When a Zn substitutional on Ga (ZnGa) in In₃GaTeSe₃ (R3m, No. 160) (1/4 substitution) is calculated with optPBE-vdW, the computed gap between filled and empty levels is 0.000 eV.

We ran r²SCAN+rVV10 on TaNbI₆Br₂ (C2, No. 5) (remark: doubtful) and found that its hole mass (harmonic mean over directions) is 0.727 m_e.

When the (10-10) surface of YRhZn (P-62m) (18.3 Å film) is calculated with MS-PBEl, the density of states within about 0.2 eV of the Fermi level is 0.476 states/eV per atom.

When a (100)-oriented TiMoCu surface (P4/nmm, No. 129) (6.2 Å thick film) is calculated with DFT-HSE06, the work function is 3.63 eV.

We ran r²SCAN+rVV10 on CoAlCl6 (C2) and found that its lattice constant a is 5.826 Å, its lattice constant b is 10.08 Å, its lattice constant c is 6.027 Å, its density is 2.948 g/cm³, its mean distance to the nearest neighbour is 2.257 Å and its β of the conventional cell is 108.1 °.

When a Ti substitutional on In (TiIn) in InPO₄ (indium orthophosphate) (I4₁/amd, No. 141) (1/8 substitution) is calculated with WC, the net spin moment of the cell is 1 μB and the largest spin moment on one atom is 0.918 μB.

We ran DFT-PBEsol on a (110)-oriented MgLa₂O₄ surface (Cmce, No. 64) (10.0 Å thick film) and found that its surface energy is 1.29 J/m².

We ran MACE-MPA-0 (machine-learned potential) on Ti4CO3 (Pm-3m) and found that its volume is 9.8 Å³ per atom.

We ran rVV10 on BiIn3Te6 (P21/m) and found that its volume is 34.3 Å³ per atom.

We ran DFT-HSE06 on neutral antisite Pd on the Ga sublattice (PdGa) in ZrPd₆Ga (P4/mmm, No. 123) (32-atom supercell) and found that its density of states within about 0.4 eV of the Fermi level is 0.343 states/eV per atom.

We ran DFT-r2SCAN on a Pb substitutional on Al (PbAl) in Ga₃AlP₄ (I2₁2₁2₁, No. 24) (1/4 substitution) and found that its computed widest gap near the Fermi level is 0.841 eV and its computed gap between filled and empty levels is 0.000 eV.

When a (001)-oriented Sr₂CuP₂O₈ surface (C2/m, No. 12) (6.3 Å thick film) is calculated with PBEsol+SOC (remark: not the ground state), the electron affinity is 4.97 eV.

When neutral antisite Sc on the Ir sublattice (ScIr) (site 1 of 3) in Sr₂ScIr₄Ge₃ (P-4m2, No. 115) (30-atom supercell) is calculated with DFT-r2SCAN, the density of states within about 0.4 eV of the Fermi level is 0.468 states/eV per atom.

When Sc₆SnGeN (F-43m, No. 216) is calculated with PET-MAD-S 1.6 (machine-learned potential), the shear modulus (Hill average) is 33.90 GPa, the Young's modulus (Hill average) is 89.52 GPa, the highest zone-centre vibration of the computed cell is 479.1 cm⁻¹, the energy of mixing from Sc6Sn2N and Sc6Ge2N in the Fm-3m structure is 7.793 meV/atom, the Poisson's ratio (Hill average) is 0.320 and the longitudinal speed of sound in a polycrystal is 5.297 km/s.

When Ca2Sc2AlZn7 (P21) (middle pair) is calculated with SevenNet-0 (machine-learned potential), the interaction energy of the pair (negative for attraction) is 0.005 eV.

We ran DFT-r2SCAN on a Si substitutional on C (SiC) in MoMnGaC (P6₃mc, No. 186) (1/8 substitution) and found that its substitution energy is 1.96 eV.